CuI (No. 156), atomically thin sheet, layer count 1 / LDA / ionisation energy: 5.0 eV [experiment: CuI (F-43m): ionisation energy 5.2 eV]
ordered Ga₀.₅In₀.₅As₀.₅Sb₀.₅(112̄0) surface (No. 160), 4.4 Å thick / GGA-PBE / ionisation energy: 5.0 eV